DFT results

r²SCAN + a Boltzmann size-effect model gives B19 WIr (monocrystalline, zero surface specularity, mean over crystallographic orientations) (remark: not checked against measurements; its bulk resistivity comes from a calculation that missed its lab check) an electrical resistivity at T = 295 K for a square cross-section interconnect line with 5 nm width of 27.8 micro-ohm cm, an electrical resistivity at T = 295 K for a square cross-section interconnect line with 10 nm width of 19.7 micro-ohm cm, an electrical resistivity at T = 295 K for a square cross-section interconnect line with 20 nm width of 15.5 micro-ohm cm and an electrical resistivity at T = 295 K for a square cross-section interconnect line with 50 nm width of 13.1 micro-ohm cm.
r²SCAN + a Boltzmann size-effect model predicts that D022 Al3Hf in I4/mmm ((100) top surface, current in that plane and perpendicular to [010], single crystal with fully diffuse surfaces, D022 structure) (remark: not checked against measurements; its bulk resistivity comes from a calculation that missed its lab check) has an electrical resistivity at T = 295 K for a square cross-section interconnect line with 5 nm width of 36.5 micro-ohm cm, an electrical resistivity at T = 295 K for a square cross-section interconnect line with 10 nm width of 23.8 micro-ohm cm and an electrical resistivity at T = 295 K for a square cross-section interconnect line with 20 nm width of 17.0 micro-ohm cm.
r²SCAN + a Boltzmann size-effect model predicts that YRu2Si2 in I4/mmm ((111) top surface, current along [1-10], single crystal with fully diffuse surfaces) (remark: not checked against measurements; its bulk resistivity comes from a calculation that missed its lab check) has an electrical resistivity at T = 295 K for a square cross-section interconnect line with 5 nm width of 41.6 micro-ohm cm, an electrical resistivity at T = 295 K for a square cross-section interconnect line with 10 nm width of 30.5 micro-ohm cm and an electrical resistivity at T = 295 K for a square cross-section interconnect line with 20 nm width of 24.5 micro-ohm cm.
r²SCAN + a Boltzmann size-effect model gives face-centered cubic rhodium (J ⟂ [110] within the (001) surface plane, single crystal, Fuchs-Sondheimer-type diffuse surfaces with p = 0) (remark: not checked against measurements) an electrical resistivity at T = 295 K for a square cross-section interconnect line with 5 nm width of 9.97 micro-ohm cm, an electrical resistivity at T = 295 K for a square cross-section interconnect line with 10 nm width of 7.27 micro-ohm cm and an electrical resistivity at T = 295 K for a square cross-section interconnect line with 20 nm width of 5.87 micro-ohm cm.
r²SCAN + a Boltzmann size-effect model predicts that cubic Laves phase Al$_{2}$Lu (monocrystalline with (110) top facet, current flow along [1-10], zero surface specularity) (remark: not checked against measurements; its bulk resistivity comes from a calculation that missed its lab check) has an electrical resistivity at T = 295 K for a square cross-section interconnect line with 5 nm width of 49.0 micro-ohm cm, an electrical resistivity at T = 295 K for a square cross-section interconnect line with 10 nm width of 34.6 micro-ohm cm and an electrical resistivity at T = 295 K for a square cross-section interconnect line with 20 nm width of 27.4 micro-ohm cm.
r²SCAN + a Boltzmann size-effect model gives α-molybdenum disilicide in #139 (J ⟂ [1-10] within the (111) surface plane, single crystal, Fuchs-Sondheimer-type diffuse surfaces with p = 0) (remark: not checked against measurements; its bulk resistivity comes from a calculation that missed its lab check) an electrical resistivity at T = 295 K for a square cross-section interconnect line with 5 nm width of 86.9 micro-ohm cm, an electrical resistivity at T = 295 K for a square cross-section interconnect line with 10 nm width of 49.1 micro-ohm cm and an electrical resistivity at T = 295 K for a square cross-section interconnect line with 20 nm width of 30.3 micro-ohm cm.
PBEsol + a Boltzmann size-effect model gives epsilon-Cu$_{3}$Sn in #59 (orientation-averaged, single crystal, totally diffuse boundaries (p = 0), setting with a < b) (remark: not checked against measurements; its bulk resistivity comes from a calculation that missed its lab check) an electrical resistivity at T = 295 K for a square cross-section interconnect line with 5 nm width of 24.8 micro-ohm cm, an electrical resistivity at T = 295 K for a square cross-section interconnect line with 10 nm width of 15.3 micro-ohm cm, an electrical resistivity at T = 295 K for a square cross-section interconnect line with 20 nm width of 10.5 micro-ohm cm and an electrical resistivity at T = 295 K for a square cross-section interconnect line with 50 nm width of 7.63 micro-ohm cm.
r²SCAN + a Boltzmann size-effect model gives hexagonal close-packed zinc (J ⟂ [11-20] within the (0001) surface plane, single crystal, Fuchs-Sondheimer-type diffuse surfaces with p = 0) (remark: not checked against measurements) an electrical resistivity at T = 295 K for a square cross-section interconnect line with 5 nm width of 29.8 micro-ohm cm, an electrical resistivity at T = 295 K for a square cross-section interconnect line with 10 nm width of 17.9 micro-ohm cm and an electrical resistivity at T = 295 K for a square cross-section interconnect line with 20 nm width of 12.0 micro-ohm cm.
r²SCAN + a Boltzmann size-effect model predicts that palladium silver phosphide (Pd$_{5}$AgP) in #123 (monocrystalline with (100) top facet, current flow along [010], zero surface specularity) (remark: not checked against measurements; its bulk resistivity comes from a calculation that missed its lab check) has an electrical resistivity at T = 295 K for a square cross-section interconnect line with 5 nm width of 32.9 micro-ohm cm, an electrical resistivity at T = 295 K for a square cross-section interconnect line with 10 nm width of 20.8 micro-ohm cm and an electrical resistivity at T = 295 K for a square cross-section interconnect line with 20 nm width of 14.6 micro-ohm cm.
r²SCAN + a Boltzmann size-effect model gives Li2IrIn in F-43m (averaged over orientations, single crystal with fully diffuse surfaces) (remark: not checked against measurements; its bulk resistivity comes from a calculation that missed its lab check) an electrical resistivity at T = 295 K for a square cross-section interconnect line with 5 nm width of 29.9 micro-ohm cm, an electrical resistivity at T = 295 K for a square cross-section interconnect line with 10 nm width of 18.7 micro-ohm cm, an electrical resistivity at T = 295 K for a square cross-section interconnect line with 20 nm width of 13.0 micro-ohm cm and an electrical resistivity at T = 295 K for a square cross-section interconnect line with 50 nm width of 9.63 micro-ohm cm.
r²SCAN + a Boltzmann size-effect model predicts that rocksalt zirconium nitride (J ⟂ [1-10] within the (110) surface plane, single crystal, Fuchs-Sondheimer-type diffuse surfaces with p = 0) (remark: not checked against measurements; its bulk resistivity comes from a calculation that missed its lab check; the phonons aren't converged) has an electrical resistivity at T = 295 K for a square cross-section interconnect line with 5 nm width of 24.5 micro-ohm cm, an electrical resistivity at T = 295 K for a square cross-section interconnect line with 10 nm width of 19.3 micro-ohm cm and an electrical resistivity at T = 295 K for a square cross-section interconnect line with 20 nm width of 16.6 micro-ohm cm.
r²SCAN with spin–orbit coupling + a Boltzmann size-effect model gives 211 MAX phase Ta$_{2}$AlC (monocrystalline, zero surface specularity, mean over crystallographic orientations) (remark: not checked against measurements; its bulk resistivity comes from a calculation that missed its lab check) an electrical resistivity at T = 295 K for a square cross-section interconnect line with 5 nm width of 96.1 micro-ohm cm, an electrical resistivity at T = 295 K for a square cross-section interconnect line with 10 nm width of 65.9 micro-ohm cm, an electrical resistivity at T = 295 K for a square cross-section interconnect line with 20 nm width of 50.6 micro-ohm cm and an electrical resistivity at T = 295 K for a square cross-section interconnect line with 50 nm width of 41.7 micro-ohm cm.
r²SCAN + a Boltzmann size-effect model gives C40 TaSi2 in P6222 ((10-11) top surface, current along [-12-10], single crystal with fully diffuse surfaces) (remark: not checked against measurements; its bulk resistivity comes from a calculation that missed its lab check) an electrical resistivity at T = 295 K for a square cross-section interconnect line with 5 nm width of 65.4 micro-ohm cm, an electrical resistivity at T = 295 K for a square cross-section interconnect line with 10 nm width of 52.0 micro-ohm cm and an electrical resistivity at T = 295 K for a square cross-section interconnect line with 20 nm width of 44.7 micro-ohm cm.
r²SCAN + a Boltzmann size-effect model predicts that orthorhombic copper germanide ((101) surface on top, [010] current flow, single-crystal, purely diffuse surfaces, a the shorter of the a and b axes) (remark: not checked against measurements; its bulk resistivity comes from a calculation that missed its lab check) has an electrical resistivity at T = 295 K for a square cross-section interconnect line with 5 nm width of 24.1 micro-ohm cm, an electrical resistivity at T = 295 K for a square cross-section interconnect line with 10 nm width of 16.0 micro-ohm cm and an electrical resistivity at T = 295 K for a square cross-section interconnect line with 20 nm width of 11.7 micro-ohm cm.
r²SCAN + a Boltzmann size-effect model gives LiRhAl2 in Fm-3m (averaged over orientations, single crystal with fully diffuse surfaces) (remark: not checked against measurements; its bulk resistivity comes from a calculation that missed its lab check) an electrical resistivity at T = 295 K for a square cross-section interconnect line with 5 nm width of 24.9 micro-ohm cm, an electrical resistivity at T = 295 K for a square cross-section interconnect line with 10 nm width of 16.6 micro-ohm cm, an electrical resistivity at T = 295 K for a square cross-section interconnect line with 20 nm width of 12.4 micro-ohm cm and an electrical resistivity at T = 295 K for a square cross-section interconnect line with 50 nm width of 10.0 micro-ohm cm.
PBEsol + a Boltzmann size-effect model gives intermetallic TaPd$_{2}$ in #71 (monocrystalline, zero surface specularity, mean over crystallographic orientations) (remark: not checked against measurements; its bulk resistivity comes from a calculation that missed its lab check) an electrical resistivity at T = 295 K for a square cross-section interconnect line with 5 nm width of 41.5 micro-ohm cm, an electrical resistivity at T = 295 K for a square cross-section interconnect line with 10 nm width of 28.8 micro-ohm cm, an electrical resistivity at T = 295 K for a square cross-section interconnect line with 20 nm width of 22.3 micro-ohm cm and an electrical resistivity at T = 295 K for a square cross-section interconnect line with 50 nm width of 18.4 micro-ohm cm.
r²SCAN with spin–orbit coupling + a Boltzmann size-effect model predicts that intermetallic Ni$_{3}$Sn in #59 (orientation-averaged, single crystal, totally diffuse boundaries (p = 0), setting with a < b) (remark: not checked against measurements; its bulk resistivity comes from a calculation that missed its lab check) has an electrical resistivity at T = 295 K for a square cross-section interconnect line with 5 nm width of 29.2 micro-ohm cm, an electrical resistivity at T = 295 K for a square cross-section interconnect line with 10 nm width of 18.6 micro-ohm cm, an electrical resistivity at T = 295 K for a square cross-section interconnect line with 20 nm width of 13.2 micro-ohm cm and an electrical resistivity at T = 295 K for a square cross-section interconnect line with 50 nm width of 10.0 micro-ohm cm.
PBEsol + a Boltzmann size-effect model gives CaCu2Si2 in I4/mmm (averaged over orientations, single crystal with fully diffuse surfaces) (remark: not checked against measurements; its bulk resistivity comes from a calculation that missed its lab check) an electrical resistivity at T = 295 K for a square cross-section interconnect line with 5 nm width of 32.5 micro-ohm cm, an electrical resistivity at T = 295 K for a square cross-section interconnect line with 10 nm width of 20.4 micro-ohm cm, an electrical resistivity at T = 295 K for a square cross-section interconnect line with 20 nm width of 14.2 micro-ohm cm and an electrical resistivity at T = 295 K for a square cross-section interconnect line with 50 nm width of 10.6 micro-ohm cm.
RPBE + a Boltzmann size-effect model gives D022-TiGa$_{3}$ (monocrystalline, zero surface specularity, mean over crystallographic orientations) (remark: not checked against measurements; its bulk resistivity comes from a calculation that missed its lab check) an electrical resistivity at T = 295 K for a square cross-section interconnect line with 5 nm width of 42.4 micro-ohm cm, an electrical resistivity at T = 295 K for a square cross-section interconnect line with 10 nm width of 27.9 micro-ohm cm, an electrical resistivity at T = 295 K for a square cross-section interconnect line with 20 nm width of 20.6 micro-ohm cm and an electrical resistivity at T = 295 K for a square cross-section interconnect line with 50 nm width of 16.3 micro-ohm cm.
r²SCAN + a Boltzmann size-effect model gives rhodium silicide (Rh$_{2}$Si) in #62 (J ⟂ [1-10] within the (110) surface plane, single crystal, Fuchs-Sondheimer-type diffuse surfaces with p = 0) (remark: not checked against measurements; its bulk resistivity comes from a calculation that missed its lab check) an electrical resistivity at T = 295 K for a square cross-section interconnect line with 5 nm width of 60.6 micro-ohm cm, an electrical resistivity at T = 295 K for a square cross-section interconnect line with 10 nm width of 51.0 micro-ohm cm and an electrical resistivity at T = 295 K for a square cross-section interconnect line with 20 nm width of 46.4 micro-ohm cm.
r²SCAN + a Boltzmann size-effect model gives CaNiN in P42/mmc ((110) top surface, current in that plane and perpendicular to [1-10], single crystal with fully diffuse surfaces) (remark: not checked against measurements; its bulk resistivity comes from a calculation that missed its lab check) an electrical resistivity at T = 295 K for a square cross-section interconnect line with 5 nm width of 1350 micro-ohm cm, an electrical resistivity at T = 295 K for a square cross-section interconnect line with 10 nm width of 721 micro-ohm cm and an electrical resistivity at T = 295 K for a square cross-section interconnect line with 20 nm width of 405 micro-ohm cm.
r²SCAN + a Boltzmann size-effect model gives vanadium boride (V$_{2}$B$_{3}$) in #63 (J ⟂ [001] within the (100) surface plane, single crystal, Fuchs-Sondheimer-type diffuse surfaces with p = 0) (remark: not checked against measurements; its bulk resistivity comes from a calculation that missed its lab check) an electrical resistivity at T = 295 K for a square cross-section interconnect line with 5 nm width of 42.7 micro-ohm cm, an electrical resistivity at T = 295 K for a square cross-section interconnect line with 10 nm width of 29.6 micro-ohm cm and an electrical resistivity at T = 295 K for a square cross-section interconnect line with 20 nm width of 22.9 micro-ohm cm.
RPBE + a Boltzmann size-effect model predicts that AuCu3-type MgPd$_{3}$ (monocrystalline, zero surface specularity, mean over crystallographic orientations) (remark: not checked against measurements; its bulk resistivity comes from a calculation that missed its lab check) has an electrical resistivity at T = 295 K for a square cross-section interconnect line with 5 nm width of 29.1 micro-ohm cm, an electrical resistivity at T = 295 K for a square cross-section interconnect line with 10 nm width of 19.6 micro-ohm cm, an electrical resistivity at T = 295 K for a square cross-section interconnect line with 20 nm width of 14.5 micro-ohm cm and an electrical resistivity at T = 295 K for a square cross-section interconnect line with 50 nm width of 11.3 micro-ohm cm.
PBEsol + a Boltzmann size-effect model predicts that CaCu5-type YCu$_{5}$ in #191 (monocrystalline, zero surface specularity, mean over crystallographic orientations) (remark: not checked against measurements; its bulk resistivity comes from a calculation that missed its lab check) has an electrical resistivity at T = 295 K for a square cross-section interconnect line with 5 nm width of 33.6 micro-ohm cm, an electrical resistivity at T = 295 K for a square cross-section interconnect line with 10 nm width of 22.1 micro-ohm cm, an electrical resistivity at T = 295 K for a square cross-section interconnect line with 20 nm width of 16.3 micro-ohm cm and an electrical resistivity at T = 295 K for a square cross-section interconnect line with 50 nm width of 13.0 micro-ohm cm.